Calculated properties

Crystal & System & Method & Remark & Result \\
\hline
a Ga vacancy with added 2 H near the interface of amorphous HfO2 on amorphous InGa3Zn2O8 & 3.0 Å into the amorphous InGa3Zn2O8 from interface 1 & r²SCAN & one site in one model; a metastable level in HSE06; the glass itself may hold the carrier; includes a wider rearrangement of the stack; the same calculation in HSE06 missed its lab check & transition level above valence band of amorphous InGa3Zn2O8 (0/-1) 0.41 eV \\
interstitial H near the interface of amorphous Al2O3 on amorphous InGa3Zn2O8 & 1.9 Å into the amorphous Al2O3 from interface 1, bonded to 1 O at charge +1, bonded to 1 Ga at charge -1 & r²SCAN & one site in one model; one charge is only metastable; the H stays a proton, with its electrons on the stack's own atoms; the same calculation in HSE06 missed its lab check & transition level above valence band of amorphous InGa3Zn2O8 (+1/0) 2.91 eV \\